Calculated properties

1. Ir3Ge2 (Cmcm): DFT (r2SCAN) Ir 5d PDOS per atom integrated over occupied states 8.0, barycentre of the filled part of the Ir 5d band referenced to the Fermi energy -3.40 eV, Ge 4s PDOS per atom integrated over occupied states 1.4, barycentre of the filled part of the Ge 4s band referenced to the Fermi energy -10.31 eV, Ge 4p PDOS per atom integrated over occupied states 2.8, barycentre of the filled part of the Ge 4p band referenced to the Fermi energy -5.13 eV
2. Au3Ag8Pd (P2/m): DFT (r2SCAN) Pd 4d PDOS per atom integrated over occupied states 9.6, barycentre of the filled part of the Pd 4d band referenced to the Fermi energy -2.16 eV, Ag 4d PDOS per atom integrated over occupied states 9.9, barycentre of the filled part of the Ag 4d band referenced to the Fermi energy -4.65 eV, Au 5d PDOS per atom integrated over occupied states 9.8, barycentre of the filled part of the Au 5d band referenced to the Fermi energy -4.34 eV
3. RuHBrCl6 (C2): r²SCAN+rVV10 Ru 4d PDOS per atom integrated over occupied states 6.3, centroid of the occupied Ru 4d PDOS (E_VBM = 0) -3.30 eV, H 1s PDOS per atom integrated over occupied states 0.5, centroid of the occupied H 1s PDOS (E_VBM = 0) -6.65 eV, Br 4p PDOS per atom integrated over occupied states 4.9, centroid of the occupied Br 4p PDOS (E_VBM = 0) -2.23 eV
4. IrNi3Y4 (Pmm2): DFT (r2SCAN) Y 4d PDOS per atom integrated over occupied states 2.1, barycentre of the filled part of the Y 4d band referenced to the Fermi energy -2.17 eV, Ni 3d PDOS per atom integrated over occupied states 8.9, barycentre of the filled part of the Ni 3d band referenced to the Fermi energy -1.80 eV, Ir 5d PDOS per atom integrated over occupied states 8.2, barycentre of the filled part of the Ir 5d band referenced to the Fermi energy -2.64 eV
5. In3CdNa3Cl8 (R-3m): r²SCAN+rVV10 Cd 4d PDOS per atom integrated over occupied states 10, centroid of the occupied Cd 4d PDOS (E_VBM = 0) -7.56 eV, In 5s PDOS per atom integrated over occupied states 1.9, centroid of the occupied In 5s PDOS (E_VBM = 0) -1.99 eV, In 5p PDOS per atom integrated over occupied states 0.8, Cl 3p PDOS per atom integrated over occupied states 5.6
6. Y2LaN3 (C2/m): DFT (r2SCAN) La 5d PDOS per atom integrated over occupied states 1.5, centroid of the occupied La 5d PDOS (E_VBM = 0) -1.76 eV, La 4f PDOS per atom integrated over occupied states 0.2, centroid of the occupied La 4f PDOS (E_VBM = 0) -1.15 eV, Y 4d PDOS per atom integrated over occupied states 1.5, centroid of the occupied Y 4d PDOS (E_VBM = 0) -1.68 eV
7. Cd2Li14O9 (P-3): DFT (r2SCAN) Cd 4d PDOS per atom integrated over occupied states 10, centroid of the occupied Cd 4d PDOS (E_VBM = 0) -6.67 eV, O 2p PDOS per atom integrated over occupied states 5.4, centroid of the occupied O 2p PDOS (E_VBM = 0) -1.31 eV
8. InLiCsBr3 (P2_1/m): r²SCAN+rVV10 Cs 5p PDOS per atom integrated over occupied states 6.0, centroid of the occupied Cs 5p PDOS (E_VBM = 0) -7.84 eV, In 5s PDOS per atom integrated over occupied states 1.9, centroid of the occupied In 5s PDOS (E_VBM = 0) -2.23 eV, In 5p PDOS per atom integrated over occupied states 0.9, Br 4p PDOS per atom integrated over occupied states 5.6
9. full-Heusler AlHfRu2: DFT (r2SCAN) Ru 4d PDOS per atom integrated over occupied states 7.5, barycentre of the filled part of the Ru 4d band referenced to the Fermi energy -2.01 eV, Hf 5d PDOS per atom integrated over occupied states 2.9, barycentre of the filled part of the Hf 5d band referenced to the Fermi energy -2.57 eV, Al 3p PDOS per atom integrated over occupied states 2.1, barycentre of the filled part of the Al 3p band referenced to the Fermi energy -3.12 eV
10. Tl2P2S6 (Immm): DFT (r2SCAN) Tl 6s PDOS per atom integrated over occupied states 1.9, centroid of the occupied Tl 6s PDOS (E_VBM = 0) -3.75 eV, Tl 6p PDOS per atom integrated over occupied states 0.8, P 3p PDOS per atom integrated over occupied states 2.8, S 3p PDOS per atom integrated over occupied states 4.5, centroid of the occupied S 3p PDOS (E_VBM = 0) -2.34 eV
11. AuSnNb2S4 (P-3m1): DFT (r2SCAN) Nb 4d PDOS per atom integrated over occupied states 4.2, barycentre of the filled part of the Nb 4d band referenced to the Fermi energy -3.14 eV, S 3p PDOS per atom integrated over occupied states 4.4, barycentre of the filled part of the S 3p band referenced to the Fermi energy -4.18 eV
12. Pt19Sr5 (R-3m): DFT (r2SCAN) Pt 5d PDOS per atom integrated over occupied states 9.1, barycentre of the filled part of the Pt 5d band referenced to the Fermi energy -3.13 eV
13. La2PtAl6Ge4 (R-3m): DFT (r2SCAN) Al 3p PDOS per atom integrated over occupied states 1.9, barycentre of the filled part of the Al 3p band referenced to the Fermi energy -4.36 eV, Ge 4s PDOS per atom integrated over occupied states 1.3, barycentre of the filled part of the Ge 4s band referenced to the Fermi energy -9.06 eV, Ge 4p PDOS per atom integrated over occupied states 3.1, barycentre of the filled part of the Ge 4p band referenced to the Fermi energy -3.13 eV
14. LiFrF2 (C2/c): DFT (r2SCAN) F 2p PDOS per atom integrated over occupied states 5.9, centroid of the occupied F 2p PDOS (E_VBM = 0) -0.65 eV
15. RhNi2Ag3O6 (C2/m): r²SCAN+U O 2p PDOS per atom integrated over occupied states 5.0, barycentre of the filled part of the O 2p band referenced to the Fermi energy -4.02 eV
16. GaMgLa2Se5 (Cmc2_1): r²SCAN+rVV10 Se 4p PDOS per atom integrated over occupied states 4.7, barycentre of the filled part of the Se 4p band referenced to the Fermi energy -4.35 eV